DFT results

With DFT-r2SCAN, we obtain for FrNaF2 [P4/nmm] a mean Bader charge (Fr) of 0.91 e, a mean Bader charge (Na) of 0.89 e and a mean Bader charge (F) of -0.90 e. With r2SCAN+U, we obtain for Cu3MgCo4O12 [Im-3] a mean Bader charge (Cu) of 1.31 e, a mean Bader charge (Mg) of 1.80 e, a mean Bader charge (Co) of 1.59 e and a mean Bader charge (O) of -1.01 e. With r2SCAN+U, we obtain for FeTiO3 [Cmcm] a mean Bader charge (Fe) of 1.49 e, a mean Bader charge (Ti) of 2.31 e and a mean Bader charge (O) of -1.27 e. With DFT-r2SCAN, we obtain for CsTlCdF6 [Imma] a mean Bader charge (Cs) of 0.95 e, a mean Bader charge (Tl) of 1.94 e, a mean Bader charge (Cd) of 1.52 e and a mean Bader charge (F) of -0.73 e. Calculations on Mg12Pd6Ga [R-3] with DFT-r2SCAN yield a mean Bader charge (Mg) of 1.44 e, a mean Bader charge (Pd) of -2.65 e and a mean Bader charge (Ga) of -1.34 e. Calculations on C17H19NO2 [P2_1] with r2SCAN+rVV10 yield a mean Bader charge (C) of 0.16 e, a mean Bader charge (H) of 0.05 e, a mean Bader charge (O) of -1.20 e and a mean Bader charge (N) of -1.36 e. With r2SCAN+U, we obtain for CoGaAlO4 [P4122] a mean Bader charge (Co) of 1.38 e, a mean Bader charge (Ga) of 2.01 e, a mean Bader charge (Al) of 2.56 e and a mean Bader charge (O) of -1.49 e. Calculations on Sr2MnRh4Sb3 [P-4m2] with DFT-r2SCAN yield a mean Bader charge (Sr) of 1.40 e, a mean Bader charge (Mn) of 0.68 e, a mean Bader charge (Rh) of -0.85 e and a mean Bader charge (Sb) of -0.03 e. Calculations on NpTiS3 [Pnma] with DFT-r2SCAN yield a mean Bader charge (Np) of 1.87 e, a mean Bader charge (Ti) of 1.71 e and a mean Bader charge (S) of -1.19 e. Calculations on Ba3Lu2O5Te [P4/mmm] with DFT-r2SCAN yield a mean Bader charge (Ba) of 1.49 e, a mean Bader charge (Lu) of 2.10 e, a mean Bader charge (O) of -1.45 e and a mean Bader charge (Te) of -1.40 e. With DFT-r2SCAN, we obtain for Y3RuN [Cmcm] a mean Bader charge (Y) of 1.46 e, a mean Bader charge (Ru) of -2.39 e and a mean Bader charge (N) of -2.00 e. Calculations on Ta4MnCo [I422] with DFT-r2SCAN yield a mean Bader charge (Ta) of 0.57 e, a mean Bader charge (Mn) of -0.85 e and a mean Bader charge (Co) of -1.45 e. With DFT-r2SCAN, we obtain for Ni5RuPt4 [P4/mmm] a mean Bader charge (Ni) of 0.34 e, a mean Bader charge (Ru) of -0.01 e and a mean Bader charge (Pt) of -0.42 e. With DFT-r2SCAN, we obtain for SrPd3As2 [C2/m] a mean Bader charge (Sr) of 1.42 e, a mean Bader charge (Pd) of -0.23 e and a mean Bader charge (As) of -0.37 e. Calculations on MgMn2O4 [Cc] with r2SCAN+U yield a mean Bader charge (Mg) of 1.75 e, a mean Bader charge (Mn) of 1.79 e and a mean Bader charge (O) of -1.33 e. Calculations on ZrRu2IrB [P4/mmm] with DFT-r2SCAN yield a mean Bader charge (Zr) of 1.84 e, a mean Bader charge (Ru) of -0.38 e, a mean Bader charge (Ir) of -0.95 e and a mean Bader charge (B) of -0.13 e.